{"formula": "cubic diamond (C)", "case": "iron interstitial (Fe_i), q = +2", "xc": "DFT-HSE06", "remark": "from a small supercell, whose images affect the defect strongly", "minimum principal value of the onsite force-constant tensor Φii of the iron atom [eV/Å²]": 55.9, "Fe self-force constant in the principal direction of intermediate stiffness [eV/Å²]": 56.5, "largest eigenvalue of the on-site force-constant matrix of Fe [eV/Å²]": 56.5}